Calculations on a neutral Mo vacancy (site 2 of 2) in WMoN2 (P3m1) (32-atom cell, from the pure elements) with DFT (PBE) yield an E_form of 0.2 eV.